Calculated properties

Formula & Symmetry & Case & Theory & Remark & Result & expt. \\
\hline
MgZr2N & R-3m & - & r2SCAN, for the best-conducting or the mean polarisation & above a zero of ε1 at 0.61 eV that is too damped to count & energy of the lowest plasmon for the best-conducting or the mean polarisation 15.20 eV & - \\
Sc5GeTe5 (010) & C2/m & - & r2SCAN+rVV10 & - & surface energy 0.54 J/m2 & - \\
Ba3GeO5 & I4/mcm & - & r2SCAN0 & - & computed least direct gap 5.80 eV; density 6.10 g/cm³; energy above competing phases -10 meV/atom & Ba3GeO5 (tetragonal): density 5.79 g/cm³ \\
Ni4Ge3Si & P21/m & - & r2SCAN & - & density 7.71 g/cm³; energy above competing phases 21 meV/atom; cohesive energy 4.67 eV/atom; states at Fermi level 0.27 per eV per atom & - \\
kesterite Ag2ZnSnS4 & - & temperature: 300, grain: 20 & Boltzmann equation in PET-MAD, on a structure that the potential relaxed and DFT didn't & - & mean lattice thermal conductivity at 300 K by the Boltzmann equation in a learned potential 0.70 W/(m K); lattice thermal conductivity in its best direction at 300 K by the Boltzmann equation in a learned potential 0.73 W/(m K); lattice thermal conductivity in its worst direction at 300 K by the Boltzmann equation in a learned potential 0.65 W/(m K); ratio of the best direction's lattice thermal conductivity to the worst's at 300 K by the Boltzmann equation in a learned potential 1.12; mean lattice thermal conductivity with one isotope of each element at 300 K by the Boltzmann equation in a learned potential 0.71 W/(m K); mean width of the phonons, as a share of their frequency, at 300 K by the Boltzmann equation in a learned potential 4.37 % & - \\
Hf5Ge3 & P63/mcm & - & PBEsol & - & volume 18.6 Å³/atom & - \\
Mg2CdTe3 & Cc & - & HSE06 & - & computed least direct gap 2.70 eV & - \\
NaAg3HfTe4 (110) & P-43m & - & r2SCAN & - & surface energy 0.36 J/m2 & - \\
Na2CN2 & C2/m & - & r2SCAN & - & bulk modulus 48 GPa & - \\
InGa7O12 & P-1 & - & r2SCANh & without LO-TO splitting & top optical phonon 775 cm-1 & - \\
TmBO3 & Ama2 & - & r2SCAN+rVV10 & 4f moments left out & net moment 0.00 μB/atom & - \\
Na2GeP2 & Ibam & - & HSE06 & - & computed band gap 1.44 eV & - \\
In2ZrSe3 & P21/m & - & r2SCAN & - & volume 28.5 Å³/atom & - \\
CsZnScS3 & Cmcm & - & r2SCAN & - & density 3.73 g/cm³; energy above competing phases -19 meV/atom; cohesive energy 4.18 eV/atom & - \\
Cu2HgSnTeSe3 (001) & Cm & - & r2SCAN+rVV10 & - & surface energy 0.41 J/m2 & - \\
LuCu6In6 & Immm & - & r2SCAN & - & volume 17.2 Å³/atom & - \\